## bare W(110), reaction Hf(NMe2)4 → Hf(NMe2)3* + NMe2* (Hf(NMe2)4 = tetrakis(dimethylamido)hafnium) at a full inhibitor layer of bis(dimethylamino)dimethylsilane (bound by SiMe2(NMe2)2 → SiC4H12N* + C2H6N*; 1.3 per nm²), 1.48 nm² cell, gas at 10 Pa
transition-state theory on r2SCAN+rVV10 results
remark: not checked against measurements; an unconfirmed saddle; the inhibitors move aside, over an unknown barrier; with estimated vibrations
log10 of the attempt frequency for reaction from the adsorbed state in s⁻¹ at 250 °C: 8.2
log10(k/s⁻¹) from the adsorbed state at 250 °C: -11.9

## methylated amorphous SiO2 (a model of SiOCH), with 2.8 Si-CH3 and 1.4 OH per nm², reaction O-[C10H23Si]* + Ru(EtCp)2 → O-Ru(EtCp)* + [C10H23Si]EtCp (Ru(EtCp)2 = bis(ethylcyclopentadienyl)ruthenium) at a full inhibitor layer of (dimethylamino)dimethyl(octyl)silane (bound by SiMe2(nOct)(NMe2) + H* → SiC10H23* + C2H7N; 0.7 per nm²), 1.45 nm² cell, gas at 10 Pa
transition-state theory on r2SCAN+rVV10 results
remark: not checked against measurements; a higher saddle may lie on the way; from a constrained structure, not a true saddle; one patch of a glass that a learned potential made; the slab may have a lower form; with estimated vibrations
log10 of the attempt frequency for reaction from the adsorbed state in s⁻¹ at 250 °C: 13.2
log10(k/s⁻¹) from the adsorbed state at 250 °C: -21.1

## bare Cu(111) surface, reaction [C6H4N3]* + Hf(NMe2)4 → NMe2* + [C6H4N3]Hf(NMe2)3* (Hf(NMe2)4 = tetrakis(dimethylamido)hafnium) at a full inhibitor layer of benzotriazole (bound by benzotriazole → C6H4N3* + ½ H2; 4.7 per nm²), 1.48 nm² surface unit cell, gas-phase pressure of 10 Pa
transition-state theory on r2SCAN+rVV10 results
remark: not checked against measurements; a structure isn't fully relaxed; from a constrained structure, not a true saddle; with estimated vibrations
log10 of the attempt frequency for reaction from the adsorbed state in s⁻¹ at 250 °C: 9.9
log10(k/s⁻¹) from the adsorbed state at 250 °C: -40.4

## non-crystalline Al2O3 with 7.2 surface OH groups per square nanometer, reaction [C5H7O2]* + WCl5 → Cl* + [C5H7O2]WCl4 at a full inhibitor layer of acetylacetone (enol) (bound by Hacac + OH* → C5H7O2* + H2O; 3.6 per nm²), 1.11 nm² surface unit cell, gas-phase pressure of 10 Pa
transition-state theory on r2SCAN+rVV10 results
remark: not checked against measurements; from a constrained structure, not a true saddle; one patch of a glass that a learned potential made; the slab has a lower form; the true top may be higher; with estimated vibrations
log10 of the attempt frequency for reaction from the adsorbed state in s⁻¹ at 400 °C: 12.1
log10(k/s⁻¹) from the adsorbed state at 400 °C: -10.1

## bare Ru(0001), reaction [C4H9S]* + Hf(NEtMe)4 → NEtMe* + [C4H9S]Hf(NEtMe)3 (Hf(NEtMe)4 = tetrakis(ethylmethylamido)hafnium) at a full inhibitor layer of butanethiol (bound by BuSH → C4H9S* + ½ H2; 5.7 per nm²), less one molecule per cell,, 1.57 nm² cell, gas at 10 Pa
transition-state theory on r2SCAN+rVV10 results
remark: not checked against measurements; from a constrained structure, not a true saddle; with estimated vibrations
log10 of the attempt frequency for reaction from the adsorbed state in s⁻¹ at 250 °C: 9.7
log10(k/s⁻¹) from the adsorbed state at 250 °C: -45.1

## bare Mo(110) surface, reaction [C4H9S]* + MoOCl4 → Cl* + [C4H9S]MoOCl3* at a full inhibitor layer of butanethiol (bound by BuSH → C4H9S* + ½ H2; 5.9 per nm²), 1.54 nm² surface unit cell, gas-phase pressure of 10 Pa
transition-state theory on r2SCAN+rVV10 results
remark: not checked against measurements; each molecule is taken to wait as the bound ion; from a constrained structure, not a true saddle; the adsorbed precursor is ionized, so this holds only at about one per cell; the top may be a constrained point on the way into the layer; with estimated vibrations
log10 of the attempt frequency for reaction from the adsorbed state in s⁻¹ at 400 °C: 12.2
log10(k/s⁻¹) from the adsorbed state at 400 °C: -3.7

## amorphous Ta2O5 with 4.7 OH per nm², carrying the product of O-H* + Ru(dmbd)(CO)3 → O-Ru(CO)3(dmbd·H)*, reaction Ru(CO)3(dmbd·H)* + H2 → RuH(CO)3(dmbd·H)* + H* (with that H on an atom that held the fragment), 1.27 nm² surface unit cell, gas-phase pressure of 10 Pa
transition-state theory on r2SCAN+rVV10 results
remark: not checked against measurements; one patch of a glass that a learned potential made; the precursor's own reaction is doubtful; the saddle may be that of another motion; the slab has a lower form; with estimated vibrations
log10 of the attempt frequency for reaction from the adsorbed state in s⁻¹ at 250 °C: 10.7
log10(k/s⁻¹) from the adsorbed state at 250 °C: 0.2

## H-capped silicon (100)-(2×1) surface, one H on each atom of the dimers, reaction Si-H* + Hf(NMe2)4 → Si-Hf(NMe2)3* + HNMe2 (Hf(NMe2)4 = tetrakis(dimethylamido)hafnium) at a full inhibitor layer of butylphosphonic acid (bound by BuPO3H2 + H* → PC4H10O3* + H2; 5.1 per nm²), less one molecule per cell,, 1.18 nm² surface unit cell, gas-phase pressure of 10 Pa
transition-state theory on r2SCAN+rVV10 results
remark: not checked against measurements; a structure isn't fully relaxed; a surface atom is drawn up, over an unknown barrier; from a constrained structure, not a true saddle; its electronic state is in doubt; other bonds change too; with estimated vibrations
log10 of the attempt frequency for reaction from the adsorbed state in s⁻¹ at 250 °C: 9.2
log10(k/s⁻¹) from the adsorbed state at 250 °C: -59.8

## amorphous Si3N4 with surface densities of 4.3 NH2 and 4.3 NH per nm², reaction [C2H3O2]* + Ru(acac)3 → acac* + [C2H3O2]Ru(acac)2 (Ru(acac)3 = tris(acetylacetonato)ruthenium) at a full inhibitor layer of acetic acid (bound by AcOH + NH2* → C2H3O2* + NH3; 4.3 per nm²), less one molecule per cell,, 1.16 nm² surface unit cell, gas-phase pressure of 10 Pa
transition-state theory on r2SCAN+rVV10 results
remark: not checked against measurements; its edge-sharing tetrahedra may be unusually reactive; one patch of a glass that a learned potential made; the slab has a lower form; with estimated vibrations
log10 of the attempt frequency for reaction from the adsorbed state in s⁻¹ at 250 °C: 11.6
log10(k/s⁻¹) from the adsorbed state at 250 °C: -21.9

## non-crystalline TiO2 with 4.1 surface OH groups per square nanometer, reaction [C5H5N]H* + Hf(NMe2)4 → [C5H5N]Hf(NMe2)3* + HNMe2 (Hf(NMe2)4 = tetrakis(dimethylamido)hafnium) at a full inhibitor layer of pyridine (bound by pyridine + H* → C5H6N*; 1.4 per nm²), less one molecule per cell,, 1.46 nm² surface unit cell, gas-phase pressure of 10 Pa
transition-state theory on r2SCAN+rVV10 results
remark: not checked against measurements; a higher saddle may lie on the way; from a constrained structure, not a true saddle; one patch of a glass that a learned potential made; with estimated vibrations
log10 of the attempt frequency for reaction from the adsorbed state in s⁻¹ at 250 °C: 13.1
log10(k/s⁻¹) from the adsorbed state at 250 °C: 0.6

## amorphous HfO2 with 6.7 OH per nm², reaction SiMe3(NHSiMe3) → SiMe3* + NHSiMe3* (SiMe3(NHSiMe3) = hexamethyldisilazane), 1.19 nm² cell, gas at 10 Pa
transition-state theory on r2SCAN+rVV10 results
remark: this method missed its lab check on sticking probabilities; one patch of a glass that a learned potential made; with estimated vibrations
log10 of the attempt frequency for reaction from the adsorbed state in s⁻¹ at 250 °C: 11.5
log10(k/s⁻¹) from the adsorbed state at 250 °C: -0.5

## model native oxide of Cu: Cu2O(100), bridging OH coverage 5.6 per nm², reaction O-H* + Ru(tmm)(CO)3 → O-Ru(CO)3(tmm·H)* (Ru(tmm)(CO)3 = tricarbonyl(trimethylenemethane)ruthenium) at a full inhibitor layer of bis(dimethylamino)dimethylsilane (bound by SiMe2(NMe2)2 + H* → SiC4H12N* + C2H7N; 1.4 per nm²), less one molecule per cell,, 1.43 nm² surface unit cell, gas-phase pressure of 10 Pa
transition-state theory on r2SCAN+rVV10 results
remark: not checked against measurements; with estimated vibrations
log10 of the attempt frequency for reaction from the adsorbed state in s⁻¹ at 250 °C: 12.4
log10(k/s⁻¹) from the adsorbed state at 250 °C: 6.3

## clean TiN (100) facet, reaction [C4H9O3P]H* + Mo(NtBu)2(NMe2)2 → [C4H9O3P]Mo(NtBu)2(NMe2)* + HNMe2 (Mo(NtBu)2(NMe2)2 = bis(tert-butylimido)bis(dimethylamido)molybdenum) at a full inhibitor layer of butylphosphonic acid (bound by BuPO3H2 → PC4H10O3* + ½ H2; 5.6 per nm²), 1.78 nm² surface unit cell, gas-phase pressure of 10 Pa
transition-state theory on r2SCAN+rVV10 results
remark: not checked against measurements; from a constrained structure, not a true saddle; its electronic state is in doubt; with estimated vibrations
log10 of the attempt frequency for reaction from the adsorbed state in s⁻¹ at 250 °C: 8.6
log10(k/s⁻¹) from the adsorbed state at 250 °C: -78.5

## clean C54-TiSi2(001) surface, reaction Hf(NMe2)4 → Hf(NMe2)3* + NMe2* (Hf(NMe2)4 = tetrakis(dimethylamido)hafnium) at a full inhibitor layer of aniline (bound by aniline → C6H6N* + H*; 4.5 per nm²), less one molecule per cell,, 1.57 nm² surface unit cell, gas-phase pressure of 10 Pa
transition-state theory on r2SCAN+rVV10 results
remark: not checked against measurements; other bonds change too; the slab has a lower form; with estimated vibrations
log10 of the attempt frequency for reaction from the adsorbed state in s⁻¹ at 250 °C: 8.1
log10(k/s⁻¹) from the adsorbed state at 250 °C: -7.3

## bare Co(0001) surface, reaction [C2H5O]* + Ru(EtCp)2 → EtCp* + [C2H5O]Ru(EtCp) (Ru(EtCp)2 = bis(ethylcyclopentadienyl)ruthenium) at a full inhibitor layer of ethanol (bound by EtOH → C2H5O* + ½ H2; 5.4 per nm²), less one molecule per cell,, 1.47 nm² surface unit cell, gas-phase pressure of 10 Pa
transition-state theory on r2SCAN+rVV10 results
remark: not checked against measurements; a lower path may exist; from a constrained structure, not a true saddle; the reference layer relaxed to a lower form; with estimated vibrations
log10 of the attempt frequency for reaction from the adsorbed state in s⁻¹ at 250 °C: 13.1
log10(k/s⁻¹) from the adsorbed state at 250 °C: -23.6

## native oxide of Co metal (wurtzite CoO(0001) model, 5.7 bridging OH groups per nm²), reaction O-H* + MoOF4 → O-MoF4(OH)*, 1.40 nm² surface unit cell, gas-phase pressure of 10 Pa
transition-state theory on r2SCAN+rVV10 results
remark: this method missed its lab check on sticking probabilities; a higher saddle may lie on the way; includes a rearrangement of the surface; other bonds change too; with estimated vibrations
log10 of the attempt frequency for reaction from the adsorbed state in s⁻¹ at 250 °C: 13.2
log10(k/s⁻¹) from the adsorbed state at 250 °C: 6.1

## hydroxylated m-ZrO2(-111) with 4.5 bridging OH/nm², reaction O-[C5H13O2Si]* + MoO2Cl2 → O-MoOCl2(O[C5H13O2Si])* at a full inhibitor layer of trimethoxy(propyl)silane (bound by Si(nPr)(OMe)3 + H* → SiC5H13O2* + CH4O; 2.3 per nm²), 1.33 nm² surface unit cell, gas-phase pressure of 10 Pa
transition-state theory on r2SCAN+rVV10 results
remark: not checked against measurements; from a constrained structure, not a true saddle; the true top may be higher; with estimated vibrations
log10 of the attempt frequency for reaction from the adsorbed state in s⁻¹ at 400 °C: 11.0
log10(k/s⁻¹) from the adsorbed state at 400 °C: 5.3